Simulation summary

With r²SCAN, we obtain for D0a Cu₃Ti (-1.5% [100] uniaxial strain) a maximum first-shell Ti–neighbour separation r_max of 2.711 Å and an average transverse strain of 0.382 %.